{"compound": "titanium disilicide", "space_group": "Cmcm", "system": "C49 structure, axes a < c < b, in tension along [001], other stresses relaxed", "method": "GGA-PBEsol", "remark": "past the first instability in r2SCAN", "true tensile stress (at 15% tensile strain) [GPa]": 24.9, "true tensile stress (at 17.5% tensile strain) [GPa]": 26.1, "true tensile stress (at 20% tensile strain) [GPa]": 25.4}
{"compound": "W", "space_group": "Im-3m", "system": "ordered alloy with Zr on 1 of 16 W sites, neutral W15Zr cell of symmetry Pm-3m, in tension along [100], other stresses relaxed", "method": "r²SCAN", "true tensile stress (at 1% tensile strain) [GPa]": 4.22, "true tensile stress (at 2.5% tensile strain) [GPa]": 9.96, "true tensile stress (at 5% tensile strain) [GPa]": 17.7, "true tensile stress (at 7.5% tensile strain) [GPa]": 23.4, "true tensile stress (at 10% tensile strain) [GPa]": 27.4, "true tensile stress (at 12.5% tensile strain) [GPa]": 30.1}
{"compound": "cobalt monoaluminide", "space_group": "Pm3̄m", "system": "in tension along [221], other stresses relaxed", "method": "RPBE", "true tensile stress (at 1% tensile strain) [GPa]": 2.90, "true tensile stress (at 2.5% tensile strain) [GPa]": 6.93, "true tensile stress (at 5% tensile strain) [GPa]": 12.6, "true tensile stress (at 7.5% tensile strain) [GPa]": 17.2, "true tensile stress (at 10% tensile strain) [GPa]": 20.7, "true tensile stress (at 12.5% tensile strain) [GPa]": 23.2}
{"compound": "indium monoarsenide", "space_group": "F4̄3m", "system": "under a constant hydrostatic pressure of 4 GPa, in tension along [111], other stresses relaxed, stress and strain counted from the hydrostatic state", "method": "GGA-PBEsol", "true tensile stress (at 1% tensile strain) [GPa]": 0.95, "true tensile stress (at 2.5% tensile strain) [GPa]": 2.39, "true tensile stress (at 5% tensile strain) [GPa]": 4.81, "true tensile stress (at 7.5% tensile strain) [GPa]": 7.16, "true tensile stress (at 10% tensile strain) [GPa]": 9.38, "true tensile stress (at 12.5% tensile strain) [GPa]": 11.3}